Computed values

crystal & space group & functional & energy relative to the composition-weighted average of Cu$_{2}$HgSnTe$_{4}$ and Cu$_{2}$HgSnSe$_{4}$ in their I-42m forms [meV atom⁻¹] \\
\hline
Cu2HgSnTe3Se & Cm & optPBE-vdW & 5.606 \\